{"formula": "reaction Cu(dmap)* → Cu(CH3N(CH3)CH2C(CH3)O)* + H* on Al/Cu-terminated η2-CuAl(001) (axes b < c < a)", "case": "dmap: 1-dimethylamino-2-propoxide", "xc": "optB88-vdW//rev-vdW-DF2", "remark": "the same calculation in rev-vdW-DF2 missed its lab check; the barrier may be too low, as DFT didn't follow the whole path", "activation barrier from the adsorbed reactant [eV]": 1.45}
{"formula": "hydroxylated MgO(111) with 13.1 OH per nm² in bridging sites", "case": "etch step *Mg + *OH + HF(g) + H2O(g) → *Mg-F + H2O(g) + H2O(g) (HF turning OH into H2O, with H2O as the proton's relay), simulation box with 0.91 nm² in-plane area", "xc": "r²SCAN+rVV10", "change in the cell's outward dipole (after the step, with any gaseous product gone, from the surface before the step) [e Å]": -0.14}
{"formula": "h-BN", "case": "defect pair of an oxygen substitutional on nitrogen and a magnesium substitutional on boron, lattice parameters fixed at measured values, defect charge -1, total spin 1/2, approximate point group Cs", "xc": "PBEsol on HSE06 geometries", "net spin on all the B atoms [electrons]": 0.62, "net spin on all the Mg atoms [electrons]": 0.15, "net spin on all the N atoms [electrons]": 0.19, "net spin on all the O atoms [electrons]": 0.04}
{"formula": "chlorine incorporated in place of oxygen in a low-density amorphous InGaZnO4 network (mass density 5.24 g/cm³)", "case": "at the oxygen site bound to gallium at 1.84 and 1.84 Å and to zinc at 2.04 Å before defect formation", "xc": "DD-PBE0", "remark": "a learned potential made the glass; not checked against measurements; one site in one model", "Fermi level, counted upwards from the conduction band minimum, at which the ion takes two electrons and parts into a neutral O vacancy and a distant ion (charge +1) [eV]": -0.37}
{"formula": "Hf-O bond breaking in the cluster Hf(OH)3-OAl(OH)2(H2O), modelling doped or mixed HfO2, by HF together with H3O⁺ in aqueous solution", "case": "3 additional explicit water molecules, 1 M preassociated etchant, incoming ligand binds to the metal first", "xc": "LC-ωPBE-D3(BJ)/SMD//B3LYP-D4", "remark": "this method missed its lab check; includes the metal's uptake of water; the metal may hold too few waters; forms with a further bridge, which can be much lower, were left out", "Gibbs energy of the reactant complex relative to the separated reactants (25 °C) [kJ/mol]": -122.8, "Gibbs energy of the first transition state relative to the separated reactants (Hf-F forms, 25 °C) [kJ/mol]": -71.7}
{"formula": "nitrogen on the oxygen site with added hydrogen near the interface of a-Al2O3 on a-InGaZnO4", "case": "at a depth of 6.5 Å in amorphous InGaZnO4 from interface 1", "xc": "HSE06", "remark": "one site in one model; the passivant doesn't stay bonded at the defect; its depth differs with its charge", "net spin moment (charge state +6) [μB]": 0.00}
{"formula": "wurtzite AlN", "case": "defect pair of the nitrogen self-interstitial and a boron substitutional on aluminum, charge +3, Cs symmetry, local vibrational mode: the 4th highest of 5", "xc": "r2SCAN", "remark": "the structure may be metastable in r2SCAN", "harmonic wavenumber [cm-1]": 1017, "harmonic wavenumber (¹⁵N in place of ¹⁴N at the defect's N) [cm-1]": 1014, "harmonic wavenumber (¹⁰B in place of ¹¹B at the defect's B) [cm-1]": 1035}
{"formula": "Hf monomer on bare ZrN(100)", "xc": "RPBE", "remark": "the same calculation in r2SCAN+rVV10 missed its lab check on barriers; the program warned about an electronic state", "hopping diffusion barrier in the easiest direction [eV]": 0.897}
{"formula": "tetragonal SrTiO3", "case": "nickel substitutional on titanium, net magnetization 1 μB (q = -1), 2 μB (q = -2)", "xc": "HISS + one-dimensional multiphonon theory with HSE06 coupling", "remark": "one charge is never the lowest (negative U); a lower electronic state was found; depends on the cell's size; may include a distortion of the host itself; other routes probably dominate; such values missed their lab check badly, and real capture can be far faster", "direct multiphonon capture cross-section at 300 K (hole capture at charge -2) [cm²]": 3.4e-15}
{"formula": "gas-phase ligand exchange Si(CH3)3(N(CH3)2) + HBr → SiBr(CH3)3 + HN(CH3)2", "xc": "transition-state theory with Eckart tunneling on PW6B95-D3(BJ)//ωB97X-D3(BJ)", "remark": "the same calculation in ωB97M-V missed its lab check on rates; overstated, as the saddle lies below the reactants", "log10 of the rate constant in cm³ molecule⁻¹ s⁻¹ (100 °C, high-pressure limit)": -15.5, "log10 of the rate constant in cm³ molecule⁻¹ s⁻¹ (200 °C, high-pressure limit)": -15.3, "log10 of the rate constant in cm³ molecule⁻¹ s⁻¹ (300 °C, high-pressure limit)": -15.1, "log10 of the rate constant in cm³ molecule⁻¹ s⁻¹ (400 °C, high-pressure limit)": -15.0}
{"formula": "the reaction SiH2Cl2* → SiHCl2* + H* on Ru/Si-terminated CsCl-type RuSi(110) precovered with 3.1 PF3 per nm²", "case": "0.97 nm² cell", "xc": "r²SCAN+rVV10//rev-vdW-DF2", "remark": "not checked against measurements; it may split as it lands", "reaction energy (each species adsorbed separately) [eV]": -0.21}
{"formula": "zincblende AlP", "sg": "F-43m", "case": "calcium substitutional on aluminum", "xc": "DD-RSH-CAM", "remark": "this method missed its lab check on levels", "emission width at 300 K (electron capture at charge 0) [eV]": 0.34}